Simulation summary

Crystal & Space group & System & Method & Result \\
\hline
Sr₂OSe & P4/nmm, No. 129 & - & SevenNet-0 (machine-learned potential) & V/N 25.5 A^3/atom \\
Cd4MgIn3 & R-3m & - & hybrid DFT (HSE06) & formation energy per atom 0.05 eV per atom \\
TiAgCu₃Te₄ & I222, No. 23 & -2.4% biaxial strain in the (001) plane, other dimensions held & GLLB-SC & harmonic mean of the directional hole effective masses 0.909 m_0 \\
Al₂B₄As₃PSb₂ & Cm, No. 8 & +3% uniaxial strain along [010] & TPSS & calculated min. direct gap 0.353 eV \\